Computed values

HSE06 on r2SCAN geometries predicts that an O atom (bonded to 1 In and 2 Ga; 3.02 Å from the defect) at an O vacancy with one H 3.2 Å away (charge -1; as H on metal; the missing O was bonded to 1 In and 2 Ga; the metals nearest to the vacant site are In at 1.7 Å, Ga at 1.7 Å, Ga at 2.2 Å, Ga at 2.6 Å and Ga at 3.5 Å) in amorphous In-Ga oxide (In:Ga = 1:1) (remark: such values missed their lab check; a learned potential made the glass; metals trap two of the electrons, and in HSE06 such forms are almost never as stable as charge +1; includes a lasting rearrangement of the glass) has a ¹⁷O quadrupolar coupling constant C_Q of 5.29 MHz.
LAK on r2SCAN geometries predicts that an O atom (bonded to 2 In, 1 Ga and 1 Zn; 2.39 Å from the defect) at an O vacancy (charge +2; the missing O was bonded to 1 In, 1 Ga and 2 Zn; nearest metals Zn at 2.2 Å, Zn at 2.4 Å, Ga at 2.5 Å, In at 2.6 Å and Ga at 3.5 Å) in amorphous InGaZnO4 (remark: such values missed their lab check; a learned potential made the glass) has a ¹⁷O quadrupolar coupling constant C_Q of -3.10 MHz.
DFT (r2SCAN) gives an O atom (bonded to 1 Ga and 3 Zn at 1.91 to 2.14 Å) in amorphous oxide of Ga and Zn in the atomic ratio 1:5 (defect-free, quenched sample 7) (remark: such values missed their lab check; a learned potential made the glass) a ¹⁷O quadrupolar coupling constant C_Q of -2.52 MHz and an EFG asymmetry parameter η of 0.44.
DFT (r2SCAN) predicts that an O atom (bonded to 4 In at 2.10 to 2.35 Å) in glassy In2O3 (defect-free, quenched sample 7) (remark: such values missed their lab check; a learned potential made the glass) has a ¹⁷O quadrupolar coupling constant C_Q of 2.14 MHz and an EFG asymmetry parameter η of 0.74.
DFT (r2SCAN) gives an O atom (bonded to 2 In, 1 Ga and 1 Zn; 2.76 Å from the defect) at an O vacancy (charge 0; the missing O was bonded to 2 In and 2 Zn; nearest metals In at 1.6 Å, Zn at 1.8 Å, In at 2.3 Å, Zn at 2.5 Å and Zn at 3.4 Å) in amorphous indium gallium zinc oxide with an atomic ratio of In:Ga:Zn = 2:1:3 (remark: such values missed their lab check; a learned potential made the glass) a ¹⁷O quadrupolar coupling constant C_Q of -2.36 MHz and an EFG asymmetry parameter η of 0.56.
HSE06 on r2SCAN geometries predicts that an O atom (bonded to 1 In, 1 Ga and 1 Zn; 2.63 Å from the defect) at interstitial H (charge -1; as H on metal; nearest metals In at 1.9 Å, Ga at 1.9 Å, Zn at 2.6 Å, Ga at 2.8 Å and Zn at 3.1 Å) in amorphous indium gallium zinc oxide with an atomic ratio of In:Ga:Zn = 1:4:1 (remark: such values missed their lab check; a learned potential made the glass; usually not the lowest form at this charge; includes a lasting rearrangement of the glass) has a ¹⁷O quadrupolar coupling constant C_Q of 3.69 MHz.
DFT (r2SCAN) predicts that an O atom (bonded to 3 Ga and 1 Zn; 2.72 Å from the defect) at an O vacancy holding two H (charge 0; as two H on metals; the missing O was bonded to 2 Ga and 1 Zn; nearest metals Ga at 1.7 Å, Zn at 2.6 Å, Ga at 2.6 Å, Ga at 3.1 Å and Ga at 3.1 Å) in amorphous indium gallium zinc oxide with an atomic ratio of In:Ga:Zn = 1:2:1 (remark: such values missed their lab check; a learned potential made the glass; includes a lasting rearrangement of the glass) has a ¹⁷O quadrupolar coupling constant C_Q of 4.03 MHz and an EFG asymmetry parameter η of 0.01.
DFT (r2SCAN) predicts that an O atom (bonded to 3 In and 1 Zn; 2.66 Å from the defect) at an O vacancy with one H 2.3 Å away (charge -1; as H on metal; the missing O was bonded to 2 In and 2 Ga; the metals nearest to the vacant site are In at 1.8 Å, Ga at 2.2 Å, In at 2.4 Å, Ga at 2.4 Å and In at 2.8 Å) in amorphous In-Ga-Zn oxide (In:Ga:Zn = 3:2:1) (remark: such values missed their lab check; a learned potential made the glass; metals trap two of the electrons, and in HSE06 such forms are almost never as stable as charge +1) has a ¹⁷O quadrupolar coupling constant C_Q of 2.91 MHz and an EFG asymmetry parameter η of 0.51.